First-principles data

GGA-PBEsol predicts that Zr3Sn (No. 194) has a N(E) within ~0.2 eV of EF of 0.842 states/eV per atom.
PBEsol+SOC gives ScFe4Ga (F-43m) (spins parallel) a N(E) within ~0.2 eV of EF of 0.694 states/eV per atom, a largest atomic spin magnetic moment of 1.639 μ_B and a maximum absolute m_orb over all atomic sites of 0.043 μ_B.
LAK gives Ti2Zr2O (P4/mmm) a N(E) within ~0.2 eV of EF of 0.931 states/eV per atom.
r²SCAN gives Cu2Zn3Ga3 (No. 155) (on the lattice of Ag2Zn3Ga3) a N(E) within ~0.2 eV of EF of 0.215 states/eV per atom.
SG4 gives MgLuAg2 (No. 123) a N(E) within ~0.2 eV of EF of 0.509 states/eV per atom and a Fermi velocity averaged over the Fermi surface of 6.672 10⁵ m/s.
r²SCAN gives Nb2WMo4 (Fmm2) (at 4 GPa) a N(E) within ~0.2 eV of EF of 0.516 states/eV per atom.
rev-vdW-DF2 predicts that Zr2CdN (Cmcm) has a N(E) within ~0.2 eV of EF of 0.539 states/eV per atom.
MS-PBEl predicts that ZnSe (Fm-3m) (at 4 GPa) has a N(E) within ~0.2 eV of EF of 0.307 states/eV per atom and a Fermi velocity averaged over the Fermi surface of 4.779 10⁵ m/s.
TPSS gives TiMoRu2 (No. 123) (+1.6% biaxial strain in the (100) plane) (remark: doubtful: the average over energy may be far from the value at the Fermi level itself, and can even change the other way) a N(E) within ~0.2 eV of EF of 0.766 states/eV per atom.
mBEEF predicts that Ti2FeGa (No. 216) (on the lattice of Mn2FeGa) (remark: doubtful) has a N(E) within ~0.2 eV of EF of 0.756 states/eV per atom, a Fermi velocity averaged over the Fermi surface of 1.944 10⁵ m/s, a spin polarization ratio near the Fermi energy of 97.70 % and a largest atomic spin magnetic moment of 1.567 μ_B.
r²SCAN gives ZrSi2 (No. 63) (at 5 GPa) a N(E) within ~0.2 eV of EF of 0.208 states/eV per atom.
r2SCAN+rVV10 gives 1T-HfTe2 (No. 164) a N(E) within ~0.2 eV of EF of 0.166 states/eV per atom and a Fermi velocity averaged over the Fermi surface of 3.702 10⁵ m/s.
HSE06 predicts that Cr2N (P42/mnm) has a N(E) within ~0.2 eV of EF of 0.673 states/eV per atom.
SCAN predicts that Y6CoBiSb (No. 174) (remark: doubtful: the average over energy may be far from the value at the Fermi level itself, and can even change the other way) has a N(E) within ~0.2 eV of EF of 1.228 states/eV per atom.
r²SCAN predicts that BaZnCd6 (P4/mmm) (+2% biaxial strain in the (110) plane, other dimensions held) has a N(E) within ~0.2 eV of EF of 0.467 states/eV per atom, an energy relative to the unstrained structure of 6.103 meV per atom and an average of the two in-plane principal stresses (tension taken as positive) of 1.781 GPa.
LDA predicts that MgTiZn (P4/nmm) has a N(E) within ~0.2 eV of EF of 0.710 states/eV per atom.